Si(111), with one H on each top Si atom, then modified (H replaced by F: 2.6 per nm²), recoil ejection of SiF from the surface, kick along the outward normal to the group SiF as a whole, which has 3 Si-Si bonds to the surface and whose Si lies 1.62 Å below the highest atom, 1.15 nm² cell at 0 K, one trajectory after a recoil of 7.678 eV by r2SCAN molecular dynamics -> max atomic displacement (slab atoms, at the time of SiF escape) 0.15 angstrom
β-Si3N4(0001) with 6.0 F and 6.0 NH per nm², recoil ejection of NH from the surface, kick 50° from the outward normal at a random open azimuth to the group NH as a whole, which has 2 N-Si bonds to the surface and whose N lies 1.32 Å below the highest atom, 1.50 nm² cell at 0 K, one trajectory after a recoil of 11.63 eV by r2SCAN molecular dynamics -> max atomic displacement (slab atoms, at the time of NH escape) 1.58 angstrom
copper (111) (clean starting surface, added fluorine coverage 4.6 nm⁻²), recoil ejection of CuF from the surface, kick along the outward normal to the group CuF as a whole with ligands that it shared with its neighbours, which has 9 Cu-Cu and 2 F-Cu bonds to the surface and whose Cu lies 1.45 Å below the highest atom, 0.66 nm² cell at 0 K, one trajectory after a recoil of 5.387 eV by r2SCAN molecular dynamics (remark: may be off, as the trajectory didn't conserve energy well) -> max atomic displacement (slab atoms, at the time of CuF escape) 0.24 angstrom
Si0.5Ge0.5(100)-(2×1), with one H on each dimer atom, then modified (H replaced by F: 1.6 per nm²), recoil ejection of SiF from the surface, SiF launched as a whole with 7.469 eV along the outward normal, its Si having 3 bonds to surface Ge and lying 1.53 Å below the outermost atom, 1.22 nm² surface cell, T = 0 K, single trajectory by r2SCAN molecular dynamics -> max atomic displacement (slab atoms, at the time of SiF escape) 1.30 angstrom